DFT results

Within r2SCAN meta-GGA, a (110)-oriented surface of B1 InN (8.2 Å thick) is found to have a surface formation energy of 1.86 J/m^2.

Within PET-MAD-S 1.6 (machine-learned potential), a (11$\bar{2}$0)-oriented surface of AlCu [P$\bar{6}$m2] (4.1 Å thick) is found to have a surface formation energy of 1.49 J/m^2.

Neutral In$_\text{P}$ in ordered In$_{0.5}$Al$_{0.5}$P$_{0.5}$As$_{0.5}$ [R3m] (28-site supercell) was studied in DFT (PBE) (remark: doubtful), where its net spin magnetization integrated over the cell equals 0.460 μ_B and its max. atomic spin moment m$_s$ equals 0.068 μ_B.

Within PET-OMat-S (machine-learned potential), Bi substituting for Si in Ag2SiTeO6 [R3] (1 in 4) is found to have a substitution energy E$_{sub}$ of 5.45 eV.